Computed values

* MnAlSi (manganese aluminum silicide) (No. 129): r2SCAN+rVV10 enthalpy of formation -0.29 eV/atom
* HfGe₂O₆ (No. 162): r²SCAN enthalpy of formation -2.46 eV/atom
* Cu2GaAlSe4 (P2221): r2SCAN+rVV10 enthalpy of formation -0.65 eV/atom
* GaAlN₂ (gallium aluminum nitride) (No. 156): HSE enthalpy of formation -1.03 eV/atom
* MgTa₃Ru₂Pt₂ intermetallic (No. 129): GGA-PBE enthalpy of formation -0.40 eV/atom
* anti-K2NiF4-type Ba₄Sb₂O: r2SCAN+rVV10 enthalpy of formation -1.81 eV/atom
* CsSbBr₆ (No. 15): r2SCAN+rVV10 enthalpy of formation -0.94 eV/atom
* LaBi₃O₆ (lanthanum bismuth oxide) (No. 159): GGA-PBE enthalpy of formation -1.64 eV/atom
* RaCrSe3 (Pnma): GGA-PBEsol enthalpy of formation -1.05 eV/atom
* K₂MnTe₂ (potassium manganese telluride) (No. 122): r2SCAN+rVV10 enthalpy of formation -1.02 eV/atom
* SrZn2P2 (P-3m1): GGA-PBE enthalpy of formation -0.71 eV/atom
* SiTeS (No. 24): r²SCAN enthalpy of formation -0.38 eV/atom